HSE06 ΔSCF on r2SCAN geometries run on amorphous InGaZnO4, O atom (neighbours Ga at 1.86 Å (which has 4 O), Ga at 1.88 Å (4 O), Zn at 1.98 Å (4 O); 2.56 Å from the defect) at interstitial H (charge -1; as H on metal; nearest metals Ga at 1.6 Å, Ga at 2.1 Å, Zn at 3.3 Å, In at 3.3 Å and Ga at 3.3 Å) (remark: not checked against measurements; a learned potential made the glass; usually not the lowest form at this charge; without the cell's charged background, about 0.2 eV higher per unit of positive charge) finished: O 1s core-level shift (CLS) from the mean O binding energy in the pristine film = -0.26 eV